free-standing Hf0.5Zr0.5O2 slab (parent phase: antipolar orthorhombic Pbca, orientation: (010), cation layers: 6), orientation given in the axes of a 10.0 × 5.2 × 5.1 Å cell, Hf planes alternating with Zr planes, 2 HF per surface, in-plane cell area 51 Å² | r2SCAN+rVV10 (remark: the same calculation in HSE06 missed its lab check; sensitive to the arrangement of H; the k-mesh can miss a band edge) | ionisation energy (from the bulk band edge, face with the higher vacuum level) 7.83 eV | ionisation energy (from the bulk band edge, face with the lower vacuum level) 7.76 eV
freestanding (010)-oriented ZrO2 thin film 2 cation layers thick, cut from the ferroelectric orthorhombic Pca2_1 phase, c as the polar axis, 2 O removed from each side per 27 Å² cell, 2 F added for every O removed | one-shot HSE06 on r2SCAN+rVV10 orbitals and geometries (remark: not checked against measurements; it may have no barrier to the lower form; only metastable; the k-mesh can miss a band edge) | ionisation energy (mean of both faces) 11.11 eV | electron affinity (mean of both faces) 4.30 eV | calculated band gap (counting any surface states) 6.81 eV
substrate-free ZrO2 film 6 cation layers thick, cut parallel to the (101) plane of the tetragonal P42/nmc crystal, indexed on a 3.6 × 3.6 × 5.2 Å cell, clean, co-doped with 1 La for Zr and 1 F for O per 45 Å² cell in the second cation layer | r2SCAN+rVV10 (remark: not checked against measurements; the k-mesh can miss a band edge) | ionisation energy (face near the dopants) 6.80 eV | ionisation energy (far face) 6.51 eV | electron affinity (face near the dopants) 3.19 eV | electron affinity (far face) 2.90 eV | calculated band gap (counting any surface states) 3.62 eV
M-phase (P21/c) Hf0.5Zr0.5O2 (-111) film with 6 layers of metal ions and vacuum on both sides, Hf and Zr in alternate planes, with 2 H2O taken up on each face, doped with 1 Sr for Hf and 1 O vacancy per 44 Å² cell, dopants in the outermost cation layer at the face with the higher vacuum level before doping | one-shot HSE06 on r2SCAN+rVV10 orbitals and geometries (remark: not checked against measurements; sensitive to the arrangement of H; the k-mesh can miss a band edge) | ionisation energy (face with the higher vacuum level before doping) 6.53 eV | ionisation energy (face with the lower vacuum level before doping) 7.25 eV | electron affinity (face with the higher vacuum level before doping) 1.04 eV | electron affinity (face with the lower vacuum level before doping) 1.76 eV | calculated band gap (counting any surface states) 5.49 eV